{"formula": "glaserite tripotassium sodium disulfate", "experiment": "refractive index 1.499 (glaserite, at 589 nm, along c, 298 K), size of the birefringence 0.006 (glaserite)", "xc": "r2SCAN, of the electrons alone, at long wavelengths", "refractive index": 1.508, "birefringence": 0.013}
{"formula": "mercury(II) iodate", "sg": "P3", "xc": "PBEsol, of the electrons alone, at long wavelengths", "refractive index": 2.262, "birefringence": 0.339}
{"formula": "LiScSe₂", "sg": "P3m1", "xc": "r2SCAN, of the electrons alone, at long wavelengths", "refractive index": 2.484, "birefringence": 0.486}
{"formula": "Cs2Sr2W3O12", "sg": "P213", "xc": "r2SCAN, of the electrons alone, at long wavelengths", "refractive index": 1.590, "birefringence": 0.000}
{"formula": "InO(OH)", "sg": "Pmn21", "xc": "r2SCAN, of the electrons alone, at long wavelengths", "refractive index": 1.962, "birefringence": 0.017}
{"formula": "Cs8Ta7SbF48", "sg": "R-3", "xc": "r2SCAN, of the electrons alone, at long wavelengths", "refractive index": 1.430, "birefringence": 0.000}
{"formula": "sodium trifluorostannate", "sg": "P6₃mc", "xc": "r2SCAN, of the electrons alone, at long wavelengths", "refractive index": 1.544, "birefringence": 0.028}
{"formula": "RbLi₂AcF₆", "sg": "P4/mmm", "xc": "PBEsol, of the electrons alone", "refractive index": 1.614, "birefringence": 0.022}
{"formula": "RbTlI₃Br", "sg": "I4mm", "xc": "r2SCAN, of the electrons alone", "refractive index": 2.147}
{"formula": "LiSnP", "sg": "P6₃mc", "xc": "r2SCAN, of the electrons alone", "refractive index": 3.223, "birefringence": 0.455}
{"formula": "K₃NaCr₂O₈", "sg": "P-3m1", "experiment": "refractive index 1.7361 (hexagonal, at 589 nm, along c)", "xc": "r2SCAN, of the electrons alone, at long wavelengths", "refractive index": 1.647, "birefringence": 0.014}
{"formula": "Rb₂CaSnF₆", "sg": "R-3", "xc": "r2SCAN, of the electrons alone, at long wavelengths", "refractive index": 1.561, "birefringence": 0.006}
{"formula": "BaAl₂O(BO₃)₂", "sg": "R32", "xc": "PBEsol, of the electrons alone, at long wavelengths", "refractive index": 1.594, "birefringence": 0.085}
{"formula": "KTaB2O6", "sg": "Pmn21", "xc": "r2SCAN, of the electrons alone, at long wavelengths", "refractive index": 1.746, "birefringence": 0.027}
{"formula": "Sr₂ScVO₆", "sg": "C2/m", "xc": "PBEsol, of the electrons alone, at long wavelengths", "refractive index": 2.546, "birefringence": 0.001}
{"formula": "NaHoTi₂O₆", "sg": "P2₁/m", "xc": "r2SCAN, of the electrons alone, at long wavelengths", "refractive index": 2.380, "birefringence": 0.161}